First-principles data

According to DFT-HSE06, GaAuSTe (Cc, monoclinic) has a lowest optical phonon at the zone centre (negative if imaginary) of 23.32 cm⁻¹. At the SevenNet-l3i5 (machine-learned potential) level, GePtO₄ (I4₁md, tetragonal) shows a lowest optical phonon at the zone centre (negative if imaginary) of 51.05 cm⁻¹. At the DFT-HSE06 level, AuNaO₂ (C2/m, monoclinic) shows a calculated smallest direct gap of 3.378 eV. At the DFT-r2SCAN level, Ag₂CaSe₂ (P3̄m1, trigonal) (on the lattice of CaAg2Te2) shows a calculated smallest direct gap of 0.832 eV. According to DFT-PBEsol, AlAgAu₅ (P4/mmm, tetragonal) has a lowest optical phonon at the zone centre (negative if imaginary) of 58.71 cm⁻¹, a resistivity from phonons at 300 K (in the basal plane) of 6.735 μΩ cm, a resistivity from phonons at 300 K (along c) of 7.630 μΩ cm, an electron-phonon coupling constant λ of 0.348 and an electrons' mean free path at 300 K of 15.17 nm. According to LAK, Al₄Sc₃Ge₂ (P6̄2m, hexagonal) has a volume of 18 Å³/atom. According to DFT-r2SCAN, ZnNbSc₂ (P4/mmm, tetragonal) (-3.6% biaxial strain in the (100) plane, other dimensions held) has a lowest optical phonon at the zone centre (negative if imaginary) of 133.0 cm⁻¹. According to DFT-PBEsol, GeSiS₄ (I4̄, tetragonal) has a lowest optical phonon at the zone centre (negative if imaginary) of 102.1 cm⁻¹, a mean electronic relative permittivity of 5.866, a long-wavelength refractive index (mean over directions) of 2.422 and a birefringence (extraordinary less ordinary index) of 0.051.